Calculated properties

Within ωB97X-D3(BJ), the reactant complex of the gas-phase protolysis In(OH)F2 + H2O → In(OH)2F + HF (singlet) is found to have a S − S(separated reactants) at 298 K and 1 bar of -130.2 J/(mol K) and a Σq_Hirshfeld (atoms of reactant 1) of -0.22 e. Within r2SCAN+rVV10, ZrO2:Zn (Pca2₁, 3.12% cation-site substitution, 1.56% of O sites vacant for charge balance) ((001) film under +2% biaxial strain, one quasirandom Zr31ZnO63 supercell, lowest of the unconstrained polarization-reversal paths found, 32 f.u. reversed) (remark: not checked against measurements; the path passes a structure below both polar states) is found to have a ferroelectric switching energy barrier of 12.9 meV per formula unit. An In atom (neighbours O at 2.05, 2.11, 2.12, 2.22 and 2.41 Å; nearest metal Zn at 3.01 Å; 2.38 Å from the defect) at interstitial H (charge +1; as a hydroxyl; nearest metals In at 2.4 Å, Zn at 2.4 Å, In at 2.7 Å, Zn at 2.7 Å and In at 2.7 Å) in amorphous In-Zn mixed oxide with a molar In-to-Zn ratio of 1:1 was studied in r2SCAN (remark: such values missed their lab check, which had only other elements; a learned potential made the glass), where its ¹¹⁵In C_Q equals -266 MHz and its electric-field-gradient (EFG) asymmetry η equals 0.74. Within HSE06 on r2SCAN geometries, an In atom (bonded to 4 O; to 5 O without the defect; 2.32 Å from the defect) at an O vacancy (charge 0; the missing O was bonded to 4 In; nearest metals In at 1.8 Å, In at 1.9 Å, In at 2.3 Å, In at 2.8 Å and Zn at 3.8 Å) in a-InGaZnO (In:Ga:Zn = 3:1:1) (remark: such values missed their lab check, which had only other elements; a learned potential made the glass; the structure isn't a minimum in HSE06; includes a lasting rearrangement of the glass) is found to have a ¹¹⁵In C_Q of -323 MHz. The band of the C-H stretch of CH bonded to two C and Co (the higher in wavenumber of 2 such; 3 modes per cell) at the reacting site after the step CoCp(CO)2 → Co(C5H5)(CO)* + CO* on bare Mo(110) surface (cell covering 1.1 square nanometres) was studied in r2SCAN+rVV10 (remark: the product may have lower forms), where its d_avg of the bonds involved in the stretching mode equals 1.081 Å and its Cartesian interatomic force constant along the bond equals 34.1 eV/Å². An O atom (bonded to 2 Ga and 1 Zn; 3.66 Å from the defect) at interstitial H (charge +1; as a hydroxyl; nearest metals Ga at 2.3 Å, Ga at 2.4 Å, Zn at 2.5 Å, Zn at 2.6 Å and Ga at 3.1 Å) in a-InGaZnO (In:Ga:Zn = 1:4:1) was studied in r2SCAN (remark: not checked against measurements; a learned potential made the glass; without the cell's charged background, about 0.2 eV higher per unit of positive charge; with the core hole its sign may differ), where its ΔE_B(O 1s, initial state) with respect to the pristine-film O average equals -0.07 eV and its initial-state ΔBE(O 1s) vs. the same atom without the defect equals 0.14 eV. Within PBEsol, Pd_{i} diffusion in theta-Al2O3 (path: the lowest for long-range travel along one line, charge +2) (remark: a rival form or path lies close; not checked against measurements) is found to have a minimum eigenvalue of ΔP_ij = P_ij(saddle) − ⟨P_ij(ground state)⟩, averaged over orientations, P being the elastic dipole tensor (positive for expansion) of -9.6 eV, an intermediate principal value of the saddle-point elastic dipole tensor relative to the orientation-averaged ground state (positive = expansive) of 7.2 eV and a maximum eigenvalue of the elastic dipole difference P_saddle − ⟨P_gs⟩, with ⟨ ⟩ the average over orientations (positive = expansive) of 13.9 eV. Within HSE06 on r2SCAN geometries, an O atom (bonded to 2 In and 2 Zn; 3.68 Å from the defect) at interstitial H (charge +1; as a hydroxyl; nearest metals Zn at 2.5 Å, Zn at 2.5 Å, In at 2.7 Å, In at 2.7 Å and In at 2.8 Å) in amorphous In-Zn oxide (In:Zn = 5:1) (remark: such values missed their lab check; a learned potential made the glass) is found to have a ¹⁷O quadrupole coupling constant (C_Q) of 1.24 MHz. F_{i}-Al_{Si} in 4H-SiC (4H polytype, charge -1, spin 1/2, on the hexagonal site of Si, about C1 symmetry, nucleus: C with 3 Si at 1.83 to 1.90 Å, with the most spin) was studied in r2SCAN on HSE06 geometries (remark: this charge is never the stable one; in a test radical the isotropic part was over 25% off the all-electron value), where its isotropic ¹³C hyperfine coupling constant equals 104 MHz and its b(¹³C) (where A∥ = a + 2b) equals 58.3 MHz. The reaction GeH4(g) + H* → GeH3* + H2(g) (exchange with a surface group; the molecule's H atom bonds to the surface group's H atom, and the rest of the molecule stays on the surface) at a surface N adatom on H-covered AlN(0001) with a 2×2 N-adatom reconstruction (cell cross-section 1.00 nm² parallel to the surface) was studied in rev-vdW-DF2//r2SCAN+rVV10 (remark: not checked against measurements; the product isn't quite the equation's), where its E(adsorbed products) − E(separated reactants), before desorption equals 2.13 eV. an SnS-type monolayer of SnSiSeTe (Si and Te above, Sn and Se below) (in a form with no polar shift, on its own relaxed lattice) was studied in PBEsol (remark: not checked against measurements; the gap closes, so it's sensitive to the k-mesh), where its E − E_polar equals 12.65 meV per 4-atom cell. the reaction SiH(SiH3)2-SiH3 + HF (Si-Si cleavage, aqueous, Si cluster model) (adduct-free direct pathway, 1 M etchant, 2 added explicit waters) was studied in ωB97M-V/SMD//B3LYP-D4 (remark: this method missed its lab check; the change with temperature is unreliable), where its largest free energy barrier at 80 °C measured from the reactants or any preceding minimum equals 144.0 kJ/mol and its log10 of the pseudo-first-order Eyring rate constant per bond in s⁻¹ at 80 °C and 1 mol/L etchant equals -8.4.